DFT results

Crystal & Symmetry & System & Theory & Result \\
\hline
triclinic CaGe2O5 & - & +1% (100) biaxial strain & HISS & calculated minimum direct energy gap 5.798 eV; energy difference ΔE with respect to the unstrained lattice 2.263 meV/atom; mean biaxial stress (tension positive) 3.185 GPa \\
rhombohedral InSe & - & -3% uniaxial deformation along [1-100], cell otherwise fixed & r2SCAN+D3(BJ) & lowest zone-center optical phonon frequency (negative if imaginary) 40.37 cm-1 \\
orthorhombic Pb2SeS3 & Fmm2 & - & BEEF-vdW & Debye temperature derived from elastic moduli 196.7 K \\
orthorhombic Y2Sc2GaN5 & Immm & - & GGA-PBEsol & atomic volume 12.3 Å³/atom \\